First-principles data

1. zinc-blende InP [F-43m], Li on In's site: HSE r_min(Li–P), charge state q = -1 2.42 Å, off-center displacement of Li (charge state -1) 0.07 Å, r_min(Li–P), charge state q = -2 2.41 Å, off-center displacement of Li (charge state -2) 0.10 Å